DFT results

The (10-10) surface of hcp Sc (No. 194) was studied in DFT (r2SCAN), where its surface energy equals 1.28 J/m2.
Within DFT (PBEsol), C15 YIr2 (Fd-3m) is found to have a bulk modulus of 219 GPa.
The (331) surface of Heusler AlHfCo2 was studied in DFT (r2SCAN), where its work function equals 3.91 eV.
Within DFT (PBEsol), Sr3TeO6 (No. 148) is found to have a magnetic moment of 0.00 μB/atom.
Within DFT (r2SCAN), the (211) surface of Ca8ZrTi7O24 (I4/m) is found to have a surface energy of 1.20 J/m2.
Within DFT (r2SCAN), Sr2Sb2O7 (Imma) is found to have a bulk modulus of 149 GPa.
Within DFT (r2SCAN), P at an interstitial site (P_i) in Fe5Ge (No. 164) (remark: with the framework broken) is found to have a binding energy of one added P atom of -2.19 eV.
The (211) surface of OsReTi2 (No. 225) was studied in r2SCAN+rVV10, where its surface energy equals 3.59 J/m2.
Within DFT (r2SCAN), the (201) surface of Ni3Si4 (Pnma) (no spin) is found to have a surface energy of 1.40 J/m2.
C2SO4F4 (P21/c) was studied in a fit to the RPA's screening (on r2SCAN's bands), where its inverse range of the screening equals 1.40 Å⁻¹.
TiFeNi14 (P4/mmm) was studied in DFT (r2SCAN), where its largest atomic moment equals 3.22 μB, its magnetisation equals 0.76 T, its size of the spin polarisation at Fermi level equals 73 % and its lead of parallel spins over the best other order equals 34 meV per magnetic atom.
Within DFT (r2SCAN), ordered Y2Hf1.875Ti0.125O7 (No. 166) is found to have a density of 7.37 g/cm³, an energy above competing phases of 34 meV/atom and a cohesive energy of 7.52 eV/atom.
Within r2SCAN+rVV10, IrGdGe (No. 62) is found to have a bulk modulus of 143 GPa.
The (210) surface of Re2TaTi (No. 225) was studied in DFT (r2SCAN), where its surface energy equals 3.59 J/m2.
Within DFT (r2SCAN), Cr3Si-type AlNb3 is found to have a density of 7.29 g/cm³, an energy above competing phases of 37 meV/atom, a cohesive energy of 5.95 eV/atom and a states at Fermi level of 1.65 per eV per atom. In the lab, it shows a density of 7.29 g/cm³.
In3Ru (No. 136) was studied in DFT (r2SCAN), where its density equals 8.22 g/cm³, its energy above competing phases equals -241 meV/atom and its cohesive energy equals 3.62 eV/atom.